First-principles data

crystal; space group; functional; formation energy [eV per atom]
rhombohedral LaCu2Al; R-3m; MS0; -0.36
tetragonal AlPN2; P-4m2; PET-OMat-S (machine-learned potential); -0.13